{"compound": "B2 cobalt monoaluminide", "space_group": "Pm-3m", "method": "PW91", "volume [Å³/atom]": 12}
{"compound": "ZnSc₂O₄ spinel", "method": "rigid-ion Morse (force field)", "volume [Å³/atom]": 12}